DFT results

tetragonal Pb2HfRuO6 (#123), at 5 GPa | DFT (PBE) | DOS near E_F (about ±0.2 eV): 0.324 states/eV per atom | spin polarization near the Fermi level: -9.89 % | maximum local spin moment: 1.083 Bohr magnetons
tetragonal SnSF2 (#123) | r2SCAN+SOC | DOS near E_F (about ±0.2 eV): 0.730 states/eV per atom | mean magnitude of the group velocity on the Fermi surface: 1.579 10⁵ m/s
tetragonal Nb2Cr2CN (#99), +3% axial strain in the [100] direction | DFT (PBE) | DOS near E_F (about ±0.2 eV): 0.457 states/eV per atom | strain energy: 12.55 meV atom⁻¹ | uniaxial normal stress (compression negative): 11.16 GPa
tetragonal CoRh (#123), at 6 GPa | DFT (PBEsol) | DOS near E_F (about ±0.2 eV): 1.232 states/eV per atom | spin polarization near the Fermi level: -27.27 % | maximum local spin moment: 1.760 Bohr magnetons
orthorhombic W2PtNi (#47) | RPBE | DOS near E_F (about ±0.2 eV): 0.828 states/eV per atom | mean magnitude of the group velocity on the Fermi surface: 3.447 10⁵ m/s
B11 TiAg (P4/nmm) | DFT (PBEsol) | DOS near E_F (about ±0.2 eV): 0.465 states/eV per atom | mean magnitude of the group velocity on the Fermi surface: 3.932 10⁵ m/s
rhombohedral ordered Hf0.75Ti0.25N (#166), (0001) plane strained biaxially by +1% | optB88-vdW | DOS near E_F (about ±0.2 eV): 0.333 states/eV per atom | strain energy: 3.310 meV atom⁻¹ | average in-plane stress (tensile positive): 4.455 GPa
cubic ZrHg3 (#221) | DFT (PBE) | DOS near E_F (about ±0.2 eV): 0.871 states/eV per atom | mean magnitude of the group velocity on the Fermi surface: 3.745 10⁵ m/s